DFT results

1. Si-H bond oxidation by Cl2 in water, with the Si(OSiH3)3-H cluster representing silicon's native oxide, etchant conc. 1 M, single-step oxidation, 3 added explicit H₂O: B3LYP-D4/C-PCM (remark: this method missed its lab check) Gibbs free energy increase at 25 °C between the two points that define the ωB97M-V barrier 76.5 kJ/mol
2. Ru (P63/mmc), free-standing 0.68 nm thick (11-20) film, 5 atomic layers, with 5 O atoms/nm² adsorbed in an ordered layer on the top face, 300 K, current along [1-100]: r2SCAN meta-GGA (remark: not checked against measurements; magnetic here, unlike the bulk, perhaps spuriously; functionals differ widely on its moments) ballistic conductance per unit width for a Fermi level shift of -0.2 eV 4.36 G₀/nm, ballistic conductance per unit width for a Fermi level shift of -0.1 eV 4.06 G₀/nm, ballistic conductance per unit width for a Fermi level shift of +0.1 eV 4.56 G₀/nm, ballistic conductance per unit width for a Fermi level shift of +0.2 eV 4.08 G₀/nm